First-principles data

Formula  Case  Functional  Remark  Result
gaseous C2F3  name: trifluorovinyl radical  PBE0-D3(BJ)//ωB97X-D3(BJ)  this method's mean absolute error is over its lab check's limit  electron affinity E(optimized neutral) − E(optimized anion) 2.12 eV
gaseous HfF3(py)  name: trifluoro(pyridine)hafnium  ωB97M-V//ωB97X-D3(BJ)  not checked against measurements  adiabatic EA (anion rearranges during geometry optimization) 1.64 eV
gaseous Si(iPr)Cl3  name: trichloro(isopropyl)silane  r2SCAN-D4//ωB97X-D3(BJ)  this method's mean absolute error is over its lab check's limit  electron affinity E(optimized neutral) − E(optimized anion) 0.45 eV
gaseous Ru(EtCp)(dmpd)  name: (2,4-dimethylpentadienyl)(ethylcyclopentadienyl)ruthenium (DER)  PBE0-D3(BJ)//ωB97X-D3(BJ)  not checked against measurements; the ion is at best metastable  adiabatic EA (anion rearranges during geometry optimization) -0.51 eV; vertical detachment energy (VDE) of the structurally rearranged anion 1.13 eV
gaseous SnMe2(acac)  name: (acetylacetonato)dimethyltin  ωB97M-V//ωB97X-D3(BJ)  not checked against measurements  adiabatic EA (anion rearranges during geometry optimization) 2.21 eV
gaseous InCl2(OMe2)  name: dichloro(dimethyl ether)indium  ωB97M-V//ωB97X-D3(BJ)  not checked against measurements  electron affinity E(optimized neutral) − E(optimized anion) 2.84 eV
gaseous HfCp  name: (cyclopentadienyl)hafnium  CCSD(T)//ωB97X-D3(BJ)  not checked against measurements; spin-contaminated; more diffuse functions might bind the anion more  electron affinity E(optimized neutral) − E(optimized anion) 0.39 eV; first VDE of the corresponding monoanion 0.35 eV
gaseous GeH3(OH)  name: hydroxygermane  CCSD(T)//ωB97X-D3(BJ)  not checked against measurements; the ion is at best metastable  electron affinity E(optimized neutral) − E(optimized anion) -0.77 eV; first VDE of the corresponding monoanion 0.64 eV
gaseous ZnO  name: zinc monoxide  r2SCAN-D4//ωB97X-D3(BJ)  this method's mean absolute error is over its lab check's limit; the neutral has a lower form  electron affinity E(optimized neutral) − E(optimized anion) 2.39 eV
gaseous BF2(PMe3)  name: difluoro(trimethylphosphine)boron  ωB97M-V//ωB97X-D3(BJ)  not checked against measurements  adiabatic EA with the anion optimized to a complex of weakly interacting fragments 0.56 eV
gaseous NbF2Cl  name: chlorodifluoroniobium  ωB97M-V//ωB97X-D3(BJ)  not checked against measurements; a ground state's spin is unsure  electron affinity E(optimized neutral) − E(optimized anion) 1.29 eV; first VDE of the corresponding monoanion 1.81 eV
gaseous SnCpCl2  name: dichloro(cyclopentadienyl)tin  ωB97M-V//ωB97X-D3(BJ)  not checked against measurements  adiabatic EA (anion rearranges during geometry optimization) 3.76 eV
gaseous Zr(iPr)Cl2  name: dichloro(isopropyl)zirconium  ωB97M-V//ωB97X-D3(BJ)  not checked against measurements; a ground state's spin is unsure; spin-contaminated  adiabatic EA (anion rearranges during geometry optimization) 0.90 eV
gaseous CF3I  name: trifluoroiodomethane  PBE0-D3(BJ)//ωB97X-D3(BJ)  not checked against measurements  electron affinity E(optimized neutral) − E(optimized anion) 1.28 eV; first VDE of the corresponding monoanion 2.82 eV
gaseous SO2H2  name: dihydridodioxosulfur  r2SCAN-D4//ωB97X-D3(BJ)  this method's mean absolute error is over its lab check's limit; the ion is at best metastable; a dipole-bound anion wouldn't show in this basis  electron affinity E(optimized neutral) − E(optimized anion) 0.09 eV
gaseous (CF3)2CHOH  name: hexafluoroisopropanol  B2GP-PLYP-D3(BJ)//ωB97X-D3(BJ)  not checked against measurements  adiabatic EA (anion rearranges during geometry optimization) 0.30 eV
gaseous IrCp(CO)(PMe3)  name: carbonyl(cyclopentadienyl)(trimethylphosphine)iridium  r2SCAN-D4//ωB97X-D3(BJ)  not checked against measurements; the ion is at best metastable; a dipole-bound anion wouldn't show in this basis  electron affinity E(optimized neutral) − E(optimized anion) -0.21 eV
gaseous Hf(GeH3)Cl2  name: dichloro(germyl)hafnium  ωB97M-V//ωB97X-D3(BJ)  not checked against measurements; a ground state's spin is unsure; spin-contaminated  electron affinity E(optimized neutral) − E(optimized anion) 1.42 eV
gaseous AlMe2(NHtBu)  name: (tert-butylamido)dimethylaluminium  B2GP-PLYP-D3(BJ)//ωB97X-D3(BJ)  not checked against measurements; the ion is at best metastable  electron affinity E(optimized neutral) − E(optimized anion) -0.29 eV; first VDE of the corresponding monoanion 0.41 eV
gaseous Nb(O)Me2  name: dimethyloxoniobium  CCSD(T)//ωB97X-D3(BJ)  not checked against measurements; a ground state's spin is unsure  electron affinity E(optimized neutral) − E(optimized anion) 1.03 eV; first VDE of the corresponding monoanion 1.44 eV
gaseous GaCl(NH3)  name: amminechlorogallium  ωB97M-V//ωB97X-D3(BJ)  not checked against measurements; the ion is at best metastable; a dipole-bound anion wouldn't show in this basis  adiabatic EA with the anion optimized to a complex of weakly interacting fragments -0.02 eV
gaseous AlCl  name: aluminium monochloride  CCSD(T)//ωB97X-D3(BJ)  not checked against measurements; more diffuse functions might bind the anion more  electron affinity E(optimized neutral) − E(optimized anion) 0.14 eV; first VDE of the corresponding monoanion 0.23 eV
gaseous HCNH  name: iminomethyl radical  PBE0-D3(BJ)//ωB97X-D3(BJ)  this method's mean absolute error is over its lab check's limit  electron affinity E(optimized neutral) − E(optimized anion) 0.24 eV
gaseous SF6  name: sulfur hexafluoride  ωB97M-V//ωB97X-D3(BJ)  unsure, as CCSD(T) disagrees; may be wrong, to judge by measurements  electron affinity E(optimized neutral) − E(optimized anion) 1.45 eV